Calculated properties

| formula | symmetry | case | functional | E_f [eV/atom] | measured |
|---|---|---|---|---|---|
| Cr2GeC MAX phase | - | - | r²SCAN | -0.05 | - |
| MgReO3 | R3c | - | r²SCAN | -2.06 | - |
| CuO | P42/mmc, #131 | - | r²SCAN | -0.77 | CuO (monoclinic, C2/c): formation enthalpy = -157.3 kJ/mol |
| Nb2SeO6 | C2, #5 | - | r2SCAN+rVV10 | -2.38 | - |
| MgSbTe | Pm, #6 | - | r2SCAN+rVV10 | -0.66 | - |
| Ni2Sb2Te5 | P-3m1, #164 | - | r2SCAN+rVV10 | -0.15 | - |
| Ba4CoS5 | P21/m | - | r²SCAN | -2.02 | - |
| CsLiF2 | I4/mcm | - | r²SCAN | -2.84 | - |
| Ni2Al3 | P-4c2, #116 | - | r²SCAN | -0.39 | Ni2Al3 (δ, P-3m1): formation enthalpy = -282.6 kJ/mol |
| YPdSb | P63mc, #186 | - | r²SCAN | -1.19 | - |
| Zr2AsF2 | P-3m1, #164 | - | r2SCAN+rVV10 | -2.33 | - |
| ZnSnSe2 | P3m1 | - | r2SCAN+rVV10 | -0.62 | - |
| ScGaN2 | Pna21 | - | r²SCAN | -1.23 | - |
| Ga2O3 | Ia-3 | no spin | r²SCAN | -2.05 | Ga2O3 (β, monoclinic, C2/m): formation enthalpy = -1089.1 kJ/mol |
| Cr4OF14 | C2/m, #12 | - | r2SCAN+U+rVV10 | -2.57 | - |
| TiP | F-43m | - | r²SCAN | -0.64 | TiP (hexagonal, P63/mmc): formation enthalpy = -283 kJ/mol, or -1.47 eV/atom (298 K) |
| Sr3B14F6 | Cmcm, #63 | - | r2SCAN+rVV10 | -1.52 | - |
| CsNiO2 | Cmce, #64 | - | r2SCAN+U | -1.19 | - |
| Pd3AgGe | P21/c | - | r²SCAN | -0.34 | - |
| Co2NiAl4 | I4/mmm, #139 | - | r²SCAN | -0.46 | - |
| TlAgSe | P4/nmm, #129 | - | r²SCAN | -0.32 | TlAgSe (phase not stated): formation enthalpy = -74.3 kJ/mol (298 K, EMF) |
| CoTa2S6 | P21/m | - | r2SCAN+rVV10 | -0.98 | - |
| LiAl(SO3)2·10H2O | P1, #1 | - | r2SCAN+rVV10 | -1.28 | - |
| MgScNb2N5 | Cm | - | r²SCAN | -1.33 | - |